Relaxed structures from a DFT study of a vacancy of O next to a vacancy of O in ZrSiO4 (I41/amd)

They can include metastable forms, forms that only their symmetry keeps from distorting, and reference structures, such as a clean host or a free molecule. Many lattices were held, and may come from another functional. Learned potentials proposed many of the starting structures, and made any amorphous part.

A supercell with the defect (118 O, 30 Si and 30 Zr atoms, charge -3, net moment 1 μB), relaxed in HSE06:
178
Lattice="-9.9342 3.3114 -8.982 3.3114 9.9342 8.982 9.9342 -3.3114 -8.982" pbc="T T T"
O -0.001 0.463 -16.819
Si 0.003 1.658 -15.721
O 1.221 1.642 -14.644
O -1.212 1.671 -14.643
Zr -3.31 1.56 -14.217
O 3.276 -0.444 -13.81
O 0.007 3.732 -13.143
Zr -0.013 1.597 -12.737
O 2.095 1.645 -12.31
O -4.538 1.651 -12.299
O -2.101 1.654 -12.302
O 2.103 4.962 -11.665
Zr 6.621 -1.66 -11.228
Si -3.317 1.653 -11.226
Si 3.315 1.655 -11.234
Zr 0.009 4.959 -11.229
O -0.004 0.429 -10.839
O -6.631 2.876 -10.805
O -0.008 2.861 -10.803
O 3.332 0.439 -10.157
O 3.312 2.875 -10.159
O 3.317 7.055 -10.177
O -3.315 2.876 -10.149
Si -0.007 1.634 -9.734
Si 6.614 1.654 -9.727
Zr -3.297 4.974 -9.724
Zr 3.312 4.979 -9.739
O 1.224 4.981 -9.352
O 5.407 -1.685 -9.313
O 7.837 -1.653 -9.314
O -5.402 4.949 -9.306
O -1.205 5.025 -9.325
O 5.398 4.967 -9.298
O -1.24 1.601 -8.679
O 1.232 1.601 -8.686
O 1.232 8.267 -8.664
O 5.398 1.662 -8.647
Si 6.623 -1.672 -8.224
Zr -3.317 1.652 -8.225
Zr 3.293 1.66 -8.235
Si -6.622 4.962 -8.233
Si 0.023 4.96 -8.237
Zr 3.299 8.299 -8.232
O 3.329 -0.43 -7.814
O -3.27 3.757 -7.797
O 3.287 3.753 -7.81
O -3.32 6.181 -7.826
O 3.274 6.183 -7.818
O -0.003 3.648 -7.34
O 6.606 -0.433 -7.172
O -6.642 3.746 -7.153
O 6.632 3.742 -7.151
O -6.62 6.178 -7.154
O 0.094 6.197 -7.184
O 6.612 6.18 -7.15
Zr 6.62 1.628 -6.73
Zr -0.013 1.737 -6.706
Si -3.277 4.987 -6.722
Si 3.295 4.974 -6.727
Zr 0.308 8.226 -6.584
O -2.1 8.317 -6.372
O -2.133 1.642 -6.324
O 2.104 1.646 -6.327
O 8.722 1.643 -6.313
O -4.574 1.66 -6.306
O 4.531 1.66 -6.311
O 4.386 8.239 -6.31
O -4.534 8.281 -6.289
O 4.546 4.947 -5.685
O -4.523 4.955 -5.668
O 8.71 4.969 -5.654
O 2.121 5.001 -5.611
O -2.083 5.068 -5.629
Si 2.967 8.207 -5.346
Si -3.268 8.29 -5.259
Si 9.941 1.637 -5.236
Si -3.346 1.66 -5.243
Si 3.309 1.659 -5.239
Zr -6.615 4.968 -5.242
Zr 6.614 4.953 -5.237
Zr 0.039 5.54 -5.083
O -0.007 2.87 -4.863
O -0.004 0.422 -4.787
O 6.621 0.41 -4.826
O 6.629 2.851 -4.817
O -6.615 7.061 -4.824
O 6.589 7.057 -4.819
O 0.026 9.431 -4.769
O 3.306 0.435 -4.165
O -3.325 2.877 -4.164
O 3.321 2.866 -4.154
O 9.933 2.863 -4.168
O -3.301 7.079 -4.158
O -3.291 9.504 -4.163
O 3.18 9.461 -4.211
O 3.337 7.049 -4.148
Si -0.005 1.697 -3.767
Si 0.013 7.992 -3.85
Si 6.623 1.624 -3.747
Zr -3.283 4.979 -3.749
Zr 3.309 4.998 -3.746
Zr 9.941 4.964 -3.738
Si -6.604 8.284 -3.75
Si 6.594 8.277 -3.743
O -5.406 4.968 -3.336
O 5.415 4.95 -3.344
O 7.844 4.966 -3.316
O -1.248 4.985 -3.242
O 1.257 5.01 -3.235
O 5.405 1.632 -2.668
O 7.841 1.638 -2.669
O -1.219 1.68 -2.665
O 1.211 1.679 -2.666
O -5.393 8.283 -2.67
O -1.206 8.267 -2.65
O 5.393 8.304 -2.66
O 7.828 8.275 -2.68
O 1.191 8.214 -2.639
Zr 3.308 1.666 -2.252
Zr -3.259 8.278 -2.256
Zr 3.262 8.264 -2.303
Si 0.001 4.979 -2.216
Si 6.616 4.962 -2.247
O 9.97 3.754 -1.855
O -3.33 3.744 -1.816
O 3.335 3.744 -1.808
O -3.332 6.185 -1.817
O 3.352 6.187 -1.804
O 9.974 6.181 -1.838
O -3.316 10.378 -1.819
O 6.587 3.732 -1.193
O 6.586 6.194 -1.193
O -0.015 10.381 -1.162
O 0.007 3.75 -1.148
O -0.011 6.173 -1.113
Zr -0.004 1.661 -0.762
Zr -0.001 8.282 -0.795
Zr 6.601 8.275 -0.755
Si 3.335 4.967 -0.737
Si 9.935 4.959 -0.746
Si -3.308 11.595 -0.741
O 2.097 1.659 -0.331
O -2.099 8.277 -0.32
O 2.085 8.291 -0.325
O 4.527 8.306 -0.325
O 8.644 4.956 0.193
O -2.101 4.959 0.333
O 2.106 4.967 0.333
O -4.521 11.597 0.345
O -2.097 11.596 0.336
O 4.539 4.963 0.353
Si 3.307 8.305 0.745
Zr 0.006 4.975 0.759
Zr 6.684 4.973 0.762
Si -3.317 8.273 0.753
O 6.601 7.08 1.15
O 0.007 2.882 1.175
O -0.004 7.056 1.187
O -0.021 9.499 1.171
O 3.309 7.074 1.818
O 3.305 9.507 1.842
O 9.975 7.074 1.856
Zr 3.339 4.98 2.242
Si -0.009 8.283 2.243
Si 6.626 8.282 2.239
Zr -3.403 11.582 2.267
O 1.226 4.961 2.67
O 1.207 8.284 3.325
O 5.41 8.283 3.318
O 7.839 8.269 3.321
Zr 3.311 8.306 3.728
O 3.318 6.19 4.154
O -0.016 10.377 4.821
Zr 6.624 8.272 5.238
O 2.102 8.274 5.643
O 4.537 8.274 5.651
Si 3.316 8.28 6.725
O 3.316 9.509 7.784
